Calculated properties

| Compound | System | Functional | Remark | Segregation energy ΔE_seg from a bulk Cu substitutional site (negative if bound) [eV] |
|---|---|---|---|---|
| Au segregated at the Σ5 (210)[001] symmetric tilt grain boundary in fcc Cu | on a Cu site at a distance of 1.7 Å from the grain boundary plane, 1 solute atom per 0.86 nm² of boundary | r²SCAN | this method missed its lab check | -0.31 |